Simulation summary

Within HISS, O₂ as a molecular interstitial in a low-density model of amorphous InGaZnO₄ at 5.24 g/cm³ (at the edge of a void, where it stays an S = 1 O₂ molecule at net charge 0, neither O attached to a metal atom) (remark: a learned potential made the glass; not checked against measurements, and a related check on crystals missed; one site in one model) is found to have an effective correlation energy U of -0.87 eV.
Within optB88-vdW//r²SCAN+rVV10, the reaction O-H* + MoCl5 → O-MoCl4* + HCl at a full inhibitor layer of trimethoxy(propyl)silane (bound by Si(nPr)(OMe)3 + H* → SiC5H13O2* + CH4O; 2.8 per nm²) on a-SiO₂ with a surface OH coverage of 4.1 per nm² (surface cell area 1.45 nm²) (remark: not checked against measurements; one patch of a glass that a learned potential made; the slab has a lower form) is found to have a ΔE_rxn (separated reactants → separated products) of 1.50 eV.